Calculated properties

At the transition-state theory on r2SCAN+rVV10 level, the reaction HfCp(NMe2)3 → C11H22HfN3* + H* (by C-H scission; HfCp(NMe2)3 = (cyclopentadienyl)tris(dimethylamido)hafnium) at a full inhibitor layer of 1,2,4-triazole (bound by triazole → C2H3N3*; 3.8 per nm²) on bare Ru(0001) (1.57 nm² cell, gas at 10 Pa) (remark: not checked against measurements; assumes that the H is carried off; with estimated vibrations) shows a log10 of the site-normalised net rate (s⁻¹) at 150 °C, parallel reactions not considered of -6.7, a log10 of the site-normalised net rate (s⁻¹) at 250 °C, parallel reactions not considered of -6.7 and a log10 of the site-normalised net rate (s⁻¹) at 350 °C, parallel reactions not considered of -6.8.

At the transition-state theory on rev-vdW-DF2//r2SCAN+rVV10 level, the reaction O-[C8H11O2Si]* + MoCl5 → O-MoCl4* + [C8H11O2Si]Cl at a full inhibitor layer of trimethoxy(phenyl)silane (bound by SiPh(OMe)3 + H* → SiC8H11O2* + CH4O; 2.1 per nm²), less one molecule per cell, on a-SiO$_{2}$ with an OH site density of 4.1 sites/nm² (at a gas pressure of 10 Pa, in a 1.45 nm² simulation cell) (remark: not checked against measurements; one patch of a glass that a learned potential made; the reference layer relaxed to a lower form; the slab has a lower form; with estimated vibrations) shows a log10 of the site-normalised net rate (s⁻¹) at 250 °C, parallel reactions not considered of -14.1, a log10 of the site-normalised net rate (s⁻¹) at 400 °C, parallel reactions not considered of -11.1 and a log10 of the site-normalised net rate (s⁻¹) at 550 °C, parallel reactions not considered of -9.2.

According to transition-state theory on ωB97M-V//r2SCAN+rVV10, the reaction O-[C4H12NSi]* + Ru(EtCp)2 → O-Ru(EtCp)* + [C4H12NSi]EtCp (Ru(EtCp)2 = bis(ethylcyclopentadienyl)ruthenium) at a full inhibitor layer of bis(dimethylamino)dimethylsilane (bound by SiMe2(NMe2)2 + H* → SiC4H12N* + C2H7N; 1.7 per nm²) on a-HfO$_{2}$ with an OH site density of 6.7 sites/nm² (at a gas pressure of 10 Pa, in a 1.19 nm² simulation cell) (remark: not checked against measurements; from a constrained structure, not a true saddle; one patch of a glass that a learned potential made; the final products' energy is unknown; with estimated vibrations) has a log10 of the site-normalised net rate (s⁻¹) at 150 °C, parallel reactions not considered of -57.8, a log10 of the site-normalised net rate (s⁻¹) at 250 °C, parallel reactions not considered of -47.1 and a log10 of the site-normalised net rate (s⁻¹) at 350 °C, parallel reactions not considered of -39.8.

According to transition-state theory on r2SCAN+rVV10, the reaction [C5H7O2]* + MoCp2H2 → H* + [C5H7O2]MoH(C5H5)2* (MoCp2H2 = bis(cyclopentadienyl)dihydridomolybdenum) at a full inhibitor layer of acetylacetone (enol) (bound by Hacac → C5H7O2* + ½ H2; 3.4 per nm²) on TiN(100) (clean surface) (at a gas pressure of 10 Pa, in a 1.78 nm² simulation cell) (remark: not checked against measurements; a structure isn't fully relaxed; from a constrained structure, not a true saddle; the final products' energy is unknown; with estimated vibrations) has a log10 of the site-normalised net rate (s⁻¹) at 150 °C, parallel reactions not considered of -66.8, a log10 of the site-normalised net rate (s⁻¹) at 250 °C, parallel reactions not considered of -54.2 and a log10 of the site-normalised net rate (s⁻¹) at 350 °C, parallel reactions not considered of -45.6.

According to transition-state theory on optB88-vdW//r2SCAN+rVV10, the reaction Mo(CO)6 → Mo(CO)5* + CO at a full inhibitor layer of iodoethane (bound by EtI + H* → C2H5* + HI; 4.5 per nm²) on a-Al$_{2}$O$_{3}$ with an OH site density of 7.2 sites/nm² (at a gas pressure of 10 Pa, in a 1.11 nm² simulation cell) (remark: not checked against measurements; no saddle was found; one patch of a glass that a learned potential made; the products lie above the transition state; the slab has a lower form; with estimated vibrations) has a log10 of the site-normalised net rate (s⁻¹) at 150 °C, parallel reactions not considered of -17.0, a log10 of the site-normalised net rate (s⁻¹) at 250 °C, parallel reactions not considered of -13.8 and a log10 of the site-normalised net rate (s⁻¹) at 350 °C, parallel reactions not considered of -11.5.

At the transition-state theory on rev-vdW-DF2//r2SCAN+rVV10 level, the reaction NH2* + benzaldehyde → N=C7H6* + H2O on amorphous Si3N4 with 4.3 NH2 and 4.3 NH per nm² (1.16 nm² cell, gas at 10 Pa) (remark: this method missed its lab check on sticking probabilities; its edge-sharing tetrahedra may be unusually reactive; one patch of a glass that a learned potential made; the saddle may be that of another motion; the slab has a lower form; with estimated vibrations) shows a log10 of the site-normalised net rate (s⁻¹) at 150 °C, parallel reactions not considered of -13.3, a log10 of the site-normalised net rate (s⁻¹) at 250 °C, parallel reactions not considered of -11.4, a log10 of the site-normalised net rate (s⁻¹) at 350 °C, parallel reactions not considered of -10.1 and a log10 of the site-normalised net rate (s⁻¹) at 450 °C, parallel reactions not considered of -9.1.

According to transition-state theory on r2SCAN+rVV10, the reaction [C5H4N]* + Mo(NtBu)2(NMe2)2 → NMe2* + [C5H4N]Mo(NtBu)2(NMe2)* (Mo(NtBu)2(NMe2)2 = bis(tert-butylimido)bis(dimethylamido)molybdenum) at a full inhibitor layer of pyridine (bound by pyridine → C5H4N* + ½ H2; 4.6 per nm²), less one molecule per cell, on Mo(110) (clean surface) (at a gas pressure of 10 Pa, in a 1.54 nm² simulation cell) (remark: not checked against measurements; from a constrained structure, not a true saddle; its electronic state is in doubt; the product can fall back, so it assumes a further step that takes 1 s; with estimated vibrations) has a log10 of the site-normalised net rate (s⁻¹) at 150 °C, parallel reactions not considered of -29.9, a log10 of the site-normalised net rate (s⁻¹) at 250 °C, parallel reactions not considered of -27.9 and a log10 of the site-normalised net rate (s⁻¹) at 350 °C, parallel reactions not considered of -26.5.

At the transition-state theory on rev-vdW-DF2//r2SCAN+rVV10 level, the reaction Zr(NMe2)4 → Zr(NMe2)3* + NMe2* (Zr(NMe2)4 = tetrakis(dimethylamido)zirconium) on Cu(111) (clean surface) (at a gas pressure of 10 Pa, in a 0.88 nm² simulation cell) (remark: this method missed its lab check on sticking probabilities; crowded by its periodic images; the product can fall back, so it assumes a further step that takes 1 s) shows a log10 of the site-normalised net rate (s⁻¹) at 150 °C, parallel reactions not considered of -3.3, a log10 of the site-normalised net rate (s⁻¹) at 250 °C, parallel reactions not considered of -6.0, a log10 of the site-normalised net rate (s⁻¹) at 350 °C, parallel reactions not considered of -7.8 and a log10 of the site-normalised net rate (s⁻¹) at 450 °C, parallel reactions not considered of -9.1.

At the transition-state theory on optB88-vdW//r2SCAN+rVV10 level, the reaction C3H9Si* + H2O → C3H10OSi + H* at a full inhibitor layer of chlorotrimethylsilane (bound by SiMe3Cl → SiC3H9* + Cl*; 2.0 per nm²) on W(110) (clean surface) (at a gas pressure of 10 Pa, in a 1.48 nm² simulation cell) (remark: r2SCAN+rVV10 missed its lab check on layers' densities and losses; a higher saddle may lie on the way; includes a rearrangement of the surface; with estimated vibrations) shows a log10 of the site-normalised net rate (s⁻¹) at 150 °C, parallel reactions not considered of -3.8, a log10 of the site-normalised net rate (s⁻¹) at 250 °C, parallel reactions not considered of -0.6, a log10 of the site-normalised net rate (s⁻¹) at 350 °C, parallel reactions not considered of 0.3 and a log10 of the site-normalised net rate (s⁻¹) at 450 °C, parallel reactions not considered of 0.5.